First-principles data

O_i in a-InGaZnO$_4$ (quench rate 3 K/ps), site with a peroxo group for q = 0, binding Zn (2.05 Å) and two In (2.24, 2.26 Å) through one O, and two In (2.13, 2.17 Å) through the other; DD-PBE0 (remark: a learned potential made the glass; not checked against measurements, and a related check on crystals missed; a single hole may be bound too weakly; one site in one model; includes a lasting rearrangement of the glass); (−/0) acceptor level below the conduction band: 0.80 eV; (2−/−) double acceptor level below the conduction band: 1.88 eV; (−/0) acceptor level above the valence band: 2.80 eV; (2−/−) double acceptor level above the valence band: 1.71 eV
N on O's site in amorphous In-Zn oxide (In:Zn = 2:1), at an O site originally bonded to Zn at 1.96 Å, Zn at 2.04 Å, In at 2.13 Å, In at 2.20 Å; r2SCAN (remark: a learned potential made the glass; not checked against measurements, and a related check on crystals missed; the RPA puts such levels lower in energy; one site in one model); (−/+) transition level below the conduction band: 0.51 eV
substrate-free 1L h-BN with one adsorbed F atom; r²SCAN+rVV10+SOC (remark: the conduction band edge is a weakly bound state; such values missed their lab check); (−/0) acceptor level below the conduction band: 4.12 eV
amorphous In-Zn-O (In:Zn = 5:1) containing one interstitial O$_2$ molecule, at a site beside a void where it rests at charge 0 as a triplet O2 molecule, with O bonded to In at 2.37 Å, In at 2.44 Å, and O bonded to no metal; r2SCAN (remark: a learned potential made the glass; not checked against measurements, and a related check on crystals missed; one site in one model; in a larger cell the conduction band may take its electrons; includes a lasting rearrangement of the glass); (−/0) acceptor level below the conduction band: 0.05 eV; (2−/−) double acceptor level below the conduction band: -0.21 eV
N on O's site in amorphous In-Ga-Zn oxide (In:Ga:Zn = 3:2:1), at an O site originally bonded to Ga at 1.85 Å, Ga at 1.88 Å, In at 2.20 Å; HSE06 (remark: a learned potential made the glass; not checked against measurements, and a related check on crystals missed; a single hole may be bound too weakly; one site in one model); (0/+) donor level below the conduction band: 0.82 eV; (−/0) acceptor level below the conduction band: 0.39 eV; (0/+) donor level above the valence band: 1.59 eV; (−/0) acceptor level above the valence band: 2.02 eV
interstitial oxygen in amorphous indium gallium zinc oxide (In:Ga:Zn = 2:1:1), site relaxing to a peroxide at q = 0, d(O–In) = 2.25, 2.34 Å on the first O and 2.23, 2.29, 2.30 Å on the second; HSE06 (remark: a learned potential made the glass; not checked against measurements, and a related check on crystals missed; a single hole may be bound too weakly; one site in one model; a lower form of another sort isn't counted); (−/0) acceptor level below the conduction band: 0.29 eV; (2−/−) double acceptor level below the conduction band: 1.11 eV; (−/0) acceptor level above the valence band: 1.82 eV; (2−/−) double acceptor level above the valence band: 1.01 eV
O vacancy in amorphous In–Ga–Zn–O with a cation ratio In:Ga:Zn of 5:1:6, structure 1, 162 atoms per cell; HSE06 (relaxed in HSE06) (remark: a learned potential made the glass; not checked against measurements; the RPA puts such levels lower in energy); defect level +2/0 below E$_C$ (positive = below the CBM), with each charge state at its minimum-energy site: -0.57 eV
self-trapped holes (a peroxide at charge +2) in amorphous In-Zn oxide (In:Zn = 1:3), on atoms within a few Å of an O site at the top of the valence band, originally bonded to Zn at 1.91 Å, Zn at 1.93 Å, Zn at 1.97 Å, Zn at 2.18 Å; HSE06 (remark: a learned potential made the glass; not checked against measurements, and a related check on crystals missed; a single hole may be bound too weakly; one site in one model); (+/2+) double donor level below the conduction band: 0.75 eV; (0/+) donor level below the conduction band: 1.53 eV; (+/2+) double donor level above the valence band: 1.33 eV; (0/+) donor level above the valence band: 0.55 eV
an O vacancy in amorphous In-Zn oxide (In:Zn = 1:1), 162-atom sample no. 2; HISS (remark: a learned potential made the glass; not checked against measurements); defect level +2/0 below E$_C$ (positive = below the CBM), with each charge state at its minimum-energy site: 0.07 eV
interstitial hydrogen in amorphous indium gallium oxide (In:Ga = 1:5), average over sites; HSE06 (remark: a learned potential made the glass; not checked against measurements; the RPA puts such levels lower in energy); position of the (+1/-1) defect level below the bottom of the conduction band (hydride centres only in the -1 state): -0.51 eV
self-trapped holes (a peroxide at charge +2) in amorphous Ga-Zn oxide (Ga:Zn = 1:2), on atoms within a few Å of an O site at the top of the valence band, originally bonded to Ga at 1.82 Å, Zn at 1.90 Å, Zn at 1.92 Å; HSE06 (remark: a learned potential made the glass; not checked against measurements, and a related check on crystals missed; one site in one model); (0/2+) transition level below the conduction band: 1.91 eV; (0/2+) transition level above the valence band: 0.85 eV
interstitial oxygen in amorphous indium gallium oxide (In:Ga = 1:1), at a site where it rests at charge 0 as a peroxide ion, with O bonded to Ga at 1.89 Å, In at 2.21 Å, and O bonded to In at 2.15 Å, Ga at 2.27 Å, In at 2.37 Å; HISS (remark: a learned potential made the glass; not checked against measurements, and a related check on crystals missed; a single hole may be bound too weakly; one site in one model); (−/0) acceptor level below the conduction band: 1.29 eV; (2−/−) double acceptor level below the conduction band: 1.38 eV; (−/0) acceptor level above the valence band: 2.26 eV; (2−/−) double acceptor level above the valence band: 2.17 eV
interstitial O$_2$ molecule in amorphous In-Ga-Zn oxide (In:Ga:Zn = 1:1:2), cavity-adjacent position occupied in the 0 charge state by spin-triplet O$_2$, both O atoms uncoordinated by metal; DD-PBE0 (remark: a learned potential made the glass; not checked against measurements, and a related check on crystals missed; one site in one model); (−/0) acceptor level below the conduction band: 1.06 eV
vacant O site in amorphous Ga–Zn oxide (Ga:Zn = 1:1), structure 3, 162 atoms per cell; r2SCAN (remark: a learned potential made the glass; not checked against measurements; the RPA puts such levels lower in energy); defect level +2/0 below E$_C$ (positive = below the CBM), with each charge state at its minimum-energy site: -0.10 eV
interstitial O in amorphous In-Ga-Zn oxide (In:Ga:Zn = 2:3:1), at a site where it rests at charge 0 as a peroxide ion, with O bonded to Ga at 1.89 Å, In at 2.37 Å, and O bonded to Ga at 1.94 Å, In at 2.20 Å; HSE06 (relaxed in HSE06) (remark: a learned potential made the glass; not checked against measurements, and a related check on crystals missed; the RPA puts such levels lower in energy; one site in one model); (2−/0) transition level below the conduction band: 0.89 eV
one N atom replacing one O atom in amorphous In-Ga-Zn oxide (In:Ga:Zn atomic ratio 1:4:1), at the oxygen site bound to gallium at 1.82 and 1.83 Å and to zinc at 2.02 Å before defect formation; DD-PBE0 (remark: a learned potential made the glass; not checked against measurements, and a related check on crystals missed; a single hole may be bound too weakly; one site in one model; includes a lasting rearrangement of the glass); (0/+) donor level below the conduction band: 1.81 eV; (0/+) donor level above the valence band: 2.33 eV